* Y10In3Bi3 [P-62m]: PBEsol K0 63 GPa
* Hf3Ga2 [P4/mbm, #127]: r²SCAN mass per unit volume 11.72 g cm⁻³, E_hull (compound itself excluded from the hull) 15 meV/atom, atomisation energy per atom 5.47 eV per atom, D(EF) 0.92 per eV per atom
* AgCu2AsS4 [Pmn21]: HSE06 theoretical Eg 1.6 eV
* Zn2Sn2AsP3 [C2, #5]: AMSET without the carriers' screening of phonons (r2SCAN's bands fitted to HSE06's, with spin-orbit coupling) μn from AMSET at 300 K and 10¹⁹ electrons/cm³ 754 cm²/Vs
* CaCdSi2P4 [I-4, #82]: r2SCANh net magnetization 0.0 μB/atom
* iron titanium trioxide [P-1, #2], start: r²SCAN+U: G0W0 from r2SCAN+U with spin-orbit coupling bandgap from single-shot GW on top of r²SCAN+U with SOC 1.80 eV, conduction-band-edge exchange splitting ΔEex (G₀W₀/r²SCAN+U, with SOC) 0.00 eV
* BaMg3TiN4 [Cm]: r2SCANh static dielectric constant 16
* ordered Sn0.5Si0.5O2 [P3_121, #152]: HSE06 theoretical minimum vertical gap between the valence and conduction bands 4.95 eV
* Sr2Sn [Pnma, #62]: r2SCAN's bands fitted to HSE06's (with spin-orbit coupling) Eg used (HSE06+SOC) 0.57 eV
* Ca(BrO3)2·H2O [P21/c]: r²SCAN V/N 13 Å^3/atom
* inverse spinel nickel gallium oxide [Imma, #74]: r2SCAN+U phonon mean free path at 50% cumulative lattice thermal conductivity at 300 K (BTE, r2SCAN+U) 247.9 nm, Γ_4ph/Γ_total of heat-carrying phonons at 300 K (r2SCAN+U, BTE) 3.0 %, r2SCAN+U isotope effect P = κ_pure/κ_nat − 1 on the lattice thermal conductivity at 300 K 1.6 %
* Hf2CuGe4(150) slab [Cmcm, #63]: r²SCAN E_surf 1.5 J m⁻²
* Er6MnTe2(10-10) slab [P-62m, #189]: r²SCAN E_surf 0.7 J m⁻²
* MgAl2SiN4 [I-42m]: rev-vdW-DF2 heat of formation -1.4 eV per atom
* Fe3Co4Ge2 [P-3m1], j: 0.3, double counting: fixed, bands: r2scan, kelvin: 600: r2SCAN+DMFT at 600 K with J = 0.3 eV and a fixed double counting relative resistivity variation (assumed scattering rate 1/τ → 0.1/τ) 21 %, electronic thermal conductivity κe in the paramagnetic state at 600 K from DMFT 15.1 W/m·K
* LiCuIn2Te4 [I-4, #82]: derived from AMSET without the carriers' screening of phonons (r2SCAN's bands fitted to HSE06's, with spin-orbit coupling), and from the phonons' Boltzmann equation (r2SCAN) figure of merit zT at 900 K and optimal hole doping, with κl scaled from its 300 K value 0.76